DFT results

polar orthorhombic (Pca21) ZrO2 with Mg on 3.12% of the cation sites and compensating vacancies on 1.56% of the O sites, (111) film at -2% biaxial strain, one quasi-random Zr31MgO63 cell, single domain, axis 1 the long one and 3 along the polarization as counted from fluorite
functional: r²SCAN
remark: not checked against measurements
e33 piezoelectric coefficient: -1.80 C/m²
e31 piezoelectric coefficient: -1.34 C/m²
e32 piezoelectric coefficient: -1.95 C/m²
e15 piezoelectric coefficient: -0.22 C/m²
e24 piezoelectric coefficient: 0.75 C/m²

wurtzite ZnO alloyed with Li and In at 8.33% and 8.33% of the cation sites, respectively, zero stress, single Zn₄₀Li₄In₄O₄₈ SQS, monodomain state
functional: HSE06
remark: not checked against measurements
e33 piezoelectric coefficient: 1.12 C/m²
e31 piezoelectric coefficient: -0.61 C/m²
e15 piezoelectric coefficient: -0.43 C/m²
e31,f piezoelectric coefficient of a substrate-clamped film: -1.21 C/m²

wurtzite AlN alloyed with Mg and Hf at 16.7% and 16.7% of the cation sites, respectively, (0001) film, ε_xx = ε_yy = 0%, single SQS cell (Al₃₂Mg₈Hf₈N₄₈), single ferroelectric domain
functional: r2SCAN+rVV10
remark: not checked against measurements
e33 piezoelectric coefficient: 2.37 C/m²
e31 piezoelectric coefficient: -0.68 C/m²
e15 piezoelectric coefficient: -0.28 C/m²
e31,f piezoelectric coefficient of a substrate-clamped film: -1.93 C/m²

wurtzite GaN alloyed with Zn and Ti at 16.7% and 16.7% of the cation sites, respectively, (0001) film, ε_xx = ε_yy = 0%, single SQS cell (Ga₃₂Zn₈Ti₈N₄₈), single ferroelectric domain
functional: GGA-PBEsol
remark: not checked against measurements
e33 piezoelectric coefficient: 0.96 C/m²
e31 piezoelectric coefficient: -0.42 C/m²
e15 piezoelectric coefficient: -0.22 C/m²
e31,f piezoelectric coefficient of a substrate-clamped film: -0.77 C/m²